Computed values

[r2SCAN+rVV10] α-cristobalite SiO2(101) with 4.9 single silanols per nm², band of the umbrella of CH3 bonded to Si (mixed with the rock of CH3 bonded to N; 2 modes per cell) at the reacting site after the step O-H* + SiMe2(NMe2)2 → O-SiMe2(NMe2)* + HNMe2, 1.6 nm² cell (remark: the product may have lower forms): relative contribution of the named vibration to the band = 64 %